Task: estimate the GGA-PBEsol result for A15 AuZr₃.
Answer: E_f -0.40 eV per atom

Q: What does r²SCAN give for rhombohedral V₂GeO in R3m?
A: The E_f is -0.99 eV per atom.

Task: estimate the GGA-PBEsol result for Nb2VC3 in P4/mmm.
Answer: E_f -0.54 eV per atom

Q: What does r²SCAN give for tetragonal Ir₂TiY in P4/mmm?
A: The E_f is -0.90 eV per atom.

Q: What does GGA-PBEsol give for Ga2Al3PN4 in R3m?
A: The E_f is -0.78 eV per atom.

Task: estimate the MS0 result for orthorhombic HfNa₂Rb₂Te₄ in C222.
Answer: E_f -1.02 eV per atom

Q: What does GGA-PBEsol give for hexagonal CuCaP in P6₃/mmc?
A: The E_f is -0.90 eV per atom.

Task: estimate the GGA-PBEsol result for cubic Zn₃PbTe₄ in P4̄3m.
Answer: E_f -0.24 eV per atom

Q: What does GGA-PBEsol give for monoclinic Pt₂HfS₆ in C2/m (remark: doubtful: it includes the strain energy of another functional's geometry)?
A: The E_f is -0.84 eV per atom.

Task: estimate the PET-MAD-S 1.6 (machine-learned potential) result for cubic IrNb₃ in Pm3̄n.
Answer: E_f -0.46 eV per atom

Task: estimate the SevenNet-l3i5+D3(BJ) (machine-learned potential) result for GdTeF in P4/nmm.
Answer: E_f -2.64 eV per atom

Q: What does rev-vdW-DF2 give for Sn6AsP5 in Cm (remark: doubtful: it includes the strain energy of another functional's geometry)?
A: The E_f is 0.02 eV per atom.

Task: estimate the optB86b-vdW result for AuInSn in P2/m (remark: doubtful: it includes the strain energy of another functional's geometry).
Answer: E_f -0.09 eV per atom

Q: What does r2SCAN+rVV10+SOC give for cubic RuMoTi₂ in Fm3̄m?
A: The E_f is -0.41 eV per atom.

Task: estimate the LAK result for Li2MgIn in Fm-3m.
Answer: E_f -0.27 eV per atom

Q: What does PET-OMAD-S (machine-learned potential) give for tetragonal PdTi₂Mg₂ in I4/mmm?
A: The E_f is -0.11 eV per atom.